Calculated properties

With DFT-HSE06, we obtain for Ba₃MoN₄ [Pbca, #61] a calculated smallest direct band-gap energy E_g,dir of 2.80 eV and a bandgap calculated with spin–orbit coupling (SOC) of 2.80 eV.
With DFT-r2SCAN, we obtain for Al₃IrLa [I4mm, #107] a V_zz at the La nucleus of 10.6 ×10²¹ V/m², a La quadrupolar asymmetry parameter η_Q of 0.00, a magnitude of the La quadrupole coupling constant of 52.6 MHz and a highest ν_NQR(La) of 11.3 MHz.
With r2SCAN shifted to the HSE06 gap, we obtain for Hf15SiO32 [P1] a long-wavelength index of refraction of 2.05, a high-frequency dielectric constant ε_∞ of 4.20, a RI at 589 nm of 2.08, a birefringence Δn at long wavelengths of 0.059, a birefringence at a wavelength of 589 nm of 0.064 and an Abbe no. of 50.
Calculations on BiK₃Pu₂S₆ [C2/m, #12] with r2SCAN+rVV10 yield a m_e* (DOS) of 11 m0, a N_c at 300 K of 8.8e+20 cm^-3, an energy difference from the first conduction band to the next with the same spin of 0.00 eV, a hole DOS mass m_dh of 21 m0, a N_v at 300 K of 2.4e+21 cm^-3 and a spacing between the uppermost valence band and the next one of like spin of 0.00 eV.
Calculations on NiPt₂ [Immm, #71] with DFT-r2SCAN yield a density of 17.8 g cm⁻³.
Calculations on KIn2WF8 [C2/m] with r2SCAN+U yield a m_h at 4° to [001] of 0.37 m0, a m_h* along b of 10 m0 and a m_h* (4° from a*) of 12 m0.
With DFT-r2SCAN, we obtain for Fe₅Si [P4/mmm, #123] a V_zz at the Si nucleus of -1.45 ×10²¹ V/m² and a Si quadrupolar asymmetry parameter η_Q of 0.00.
Calculations on Mo3SeCl7 [Cm] with r2SCAN+U+rVV10 shifted to the HSE06 gap yield a long-wavelength index of refraction of 2.41, a high-frequency dielectric constant ε_∞ of 5.81, a RI at 589 nm of 2.78, a birefringence Δn at long wavelengths of 0.307, a birefringence at a wavelength of 589 nm of 0.742 and a direct-transition absorption onset at α = 1 × 10⁴ cm⁻¹ of 2.20 eV.